First-principles data

Within RPBE ΔSCF on r2SCAN+rVV10 geometries, a surface Co atom (bonded to 9 Co, and to F of the adsorbate; 0.1 Å above the adsorbate-free surface's top heavy atom; one of 6 alike) beside intact adsorbed WF6 on adsorbate-free Co(0001) (1.19 nm⁻² coverage) (remark: its lab check passed, but had no case like this; partly dissociated, with a bond stretched by over 18%; its calibration, in a metal, may not carry over; about the mean of a spin-split line) is found to have a core-level Co 2p3/2 binding energy (from the Fermi level, calibrated to one measured line) of 778.13 eV.